Simulation summary

Calculations on vanadium on the Hg site (site 2 of 4) in Hg8 S1 Te7 in Fmm2, No. 42 (1 in 16) with PBEsol (remark: doubtful: the moment doesn't fit the electron count, so bands are partly filled on this k-mesh) yield a net μ_spin per cell of 2.802 μB and a maximum local spin moment of 2.229 μB.

With HISS, we obtain for the (001) surface plane of Ga1 Te1 Y2 in Cmcm, No. 63 (6.2 Å film) (remark: doubtful: it includes the strain energy of another functional's geometry) an E_surf of 1.15 J/m2.

With HSE06, we obtain for the (100) surface plane of Co1 In2 in Fddd, No. 70 (5.2 Å film) a work function Φ of 4.10 eV.

Calculations on Cl4 Cs2 I2 Sn1 in I4/mmm, No. 139 with PBEsol yield a calculated band-gap energy of 1.16 eV.

Calculations on the (100) surface plane of Ge2 Mn1 Pt7 in I4/mmm, No. 139 (7.9 Å film) with PBEsol yield a work function Φ of 5.12 eV.

With HSE06, we obtain for Cu on the Ge site (Cu_Ge) in cadmium germanium diphosphide chalcopyrite (1 in 10) (remark: doubtful: it includes the strain energy of another functional's geometry) a substitution energy E_sub of 2.80 eV.

Calculations on As2 La2 Pd1 Pt1 in P-6m2, No. 187 with r2SCAN yield a crystallographic density D_x of 8.973 g/cm³, a mean NN distance of 2.769 Å and an As–neighbour distance averaged over the 3 closest atoms of 2.533 Å.

Calculations on a neutral Fe-on-Zn antisite in WFe4Zn in F-43m (24-atom cell, from the pure elements) with r²SCAN+rVV10 yield a formation energy of -0.16 eV.

Calculations on the (010) surface plane of Mg1 Ni1 Si1 in Pnma, No. 62 (9.9 Å film) with r2SCAN yield a near-Fermi-level density of states (DOS, window half-width ≈ 0.2 eV) of 0.400 states/eV per atom.

Calculations on Sb on the Si site (Sb_Si) in Cu2 Se2 Si1 Te2 Zn1 in C2, No. 5 (1 in 4) with MACE-MPA-0 (machine-learned potential) yield a substitution energy E_sub of 0.74 eV.

Calculations on Al1 Hg1 Sr2 Zn2 in P-6m2, No. 187 with HSE06 (remark: doubtful: it includes the strain energy of another functional's geometry) yield a formation energy referenced to the P-6m2 phases of Sr2Zn3Al and Sr2Hg3Al of -11.48 meV atom⁻¹.

Calculations on the (001) surface plane of Ni3 Rh2 in Immm, No. 71 (6.4 Å film) with HSE12s yield a near-Fermi-level density of states (DOS, window half-width ≈ 0.2 eV) of 0.388 states/eV per atom, a spin polarization P close to the Fermi level of -46.17 % and a maximum local spin moment of 1.331 μB.

With r²SCAN+rVV10, we obtain for I on the Se site (I_Se) in Hf1 Pt1 S2 Se2 in P-3m1, No. 164 (1 in 8) a substitution energy E_sub of 0.89 eV.

Calculations on the (100) surface plane of As4 Be1 Mg1 Sn2 in I-4, No. 82 (5.8 Å film) with HSE06 yield a calculated band-gap energy of 1.00 eV.

With r2SCAN, we obtain for the (100) surface plane of Mn1 O6 Sr2 Te1 in I4/m, No. 87 (5.6 Å film) (remark: not the ground state) a mean NN distance of 1.978 Å, a film thickness t from the outermost nuclear positions of 4.803 Å and a shortest interatomic contact of 1.713 Å.

Calculations on the (110) surface plane of Sn1 Te3 in P4/mmm, No. 123 (18.9 Å film) with MS-PBEl yield a near-Fermi-level density of states (DOS, window half-width ≈ 0.2 eV) of 0.414 states/eV per atom.